Computed values

r2SCAN+rVV10 predicts that InGeTe<sub>3</sub> (#162) has a mass per unit volume of 5.94 g/cm^3, an E<sub>hull</sub> (compound itself excluded from the hull) of -25 meV/atom and an E<sub>coh</sub> per atom of 3.11 eV atom⁻¹.
r2SCAN gives In<sub>3</sub>Al<sub>2</sub>N<sub>5</sub> (#36) a mass per unit volume of 5.87 g/cm^3, an E<sub>hull</sub> (compound itself excluded from the hull) of 19 meV/atom and an E<sub>coh</sub> per atom of 4.53 eV atom⁻¹.
r2SCAN predicts that Sc<sub>4</sub>B (#139) has a mass per unit volume of 2.85 g/cm^3, an E<sub>hull</sub> (compound itself excluded from the hull) of 212 meV/atom, an E<sub>coh</sub> per atom of 4.52 eV atom⁻¹ and a DOS at E<sub>F</sub> of 0.72 per eV per atom.
r2SCAN predicts that ZrNbWN<sub>5</sub> (#62) has a mass per unit volume of 7.06 g/cm^3 and an E<sub>coh</sub> per atom of 6.50 eV atom⁻¹.
r2SCAN gives Ca3Ag4Au3 (P21/m) a mass per unit volume of 8.81 g/cm^3, an E<sub>hull</sub> (compound itself excluded from the hull) of 3 meV/atom, an E<sub>coh</sub> per atom of 3.32 eV atom⁻¹ and a DOS at E<sub>F</sub> of 0.40 per eV per atom.
r2SCAN predicts that SrSnO (#11) has a mass per unit volume of 5.18 g/cm^3, an E<sub>hull</sub> (compound itself excluded from the hull) of 66 meV/atom, an E<sub>coh</sub> per atom of 4.55 eV atom⁻¹ and a DOS at E<sub>F</sub> of 0.04 per eV per atom.
r2SCAN gives Be<sub>2</sub>SiON<sub>2</sub> (#5) a mass per unit volume of 3.18 g/cm^3, an E<sub>hull</sub> (compound itself excluded from the hull) of 27 meV/atom and an E<sub>coh</sub> per atom of 6.01 eV atom⁻¹.
r2SCAN gives Mn<sub>4</sub>N<sub>3</sub> (#12) a mass per unit volume of 6.04 g/cm^3, an E<sub>hull</sub> (compound itself excluded from the hull) of 6 meV/atom, an E<sub>coh</sub> per atom of 4.48 eV atom⁻¹ and a DOS at E<sub>F</sub> of 0.31 per eV per atom.
r2SCAN gives Nb<sub>3</sub>Cr<sub>2</sub>In (#2) a mass per unit volume of 8.10 g/cm^3, an E<sub>hull</sub> (compound itself excluded from the hull) of 78 meV/atom, an E<sub>coh</sub> per atom of 4.76 eV atom⁻¹ and a DOS at E<sub>F</sub> of 0.50 per eV per atom.
r2SCAN+D4 predicts that C<sub>20</sub>H<sub>2</sub>O<sub>10</sub>N<sub>20</sub>Se<sub>18</sub> (#2) has a mass per unit volume of 3.05 g/cm^3 and an E<sub>hull</sub> (compound itself excluded from the hull) of 479 meV/atom.
r2SCAN predicts that Mg<sub>3</sub>ZrO<sub>5</sub> (#7) has a mass per unit volume of 4.24 g/cm^3, an E<sub>hull</sub> (compound itself excluded from the hull) of 41 meV/atom and an E<sub>coh</sub> per atom of 5.97 eV atom⁻¹.
r2SCAN gives Ir<sub>2</sub>SiO<sub>6</sub> (#193) a mass per unit volume of 7.19 g/cm^3, an E<sub>hull</sub> (compound itself excluded from the hull) of 388 meV/atom, an E<sub>coh</sub> per atom of 5.25 eV atom⁻¹ and a DOS at E<sub>F</sub> of 0.06 per eV per atom.
r2SCAN gives Cu<sub>5</sub>O<sub>4</sub>F (#191) a mass per unit volume of 4.73 g/cm^3, an E<sub>hull</sub> (compound itself excluded from the hull) of 180 meV/atom, an E<sub>coh</sub> per atom of 3.88 eV atom⁻¹ and a DOS at E<sub>F</sub> of 0.26 per eV per atom.
r2SCAN predicts that SrMo2O4 (P21/m) has a mass per unit volume of 5.33 g/cm^3, an E<sub>coh</sub> per atom of 5.69 eV atom⁻¹ and a DOS at E<sub>F</sub> of 0.158 per eV per atom.
r2SCAN gives Th<sub>3</sub>P<sub>2</sub>N<sub>2</sub> (#199) a mass per unit volume of 9.64 g/cm^3, an E<sub>hull</sub> (compound itself excluded from the hull) of 468 meV/atom and an E<sub>coh</sub> per atom of 6.27 eV atom⁻¹.
r2SCAN gives InAlSn (P-3m1) a mass per unit volume of 6.14 g/cm^3, an E<sub>coh</sub> per atom of 3.03 eV atom⁻¹ and a DOS at E<sub>F</sub> of 0.41 per eV per atom.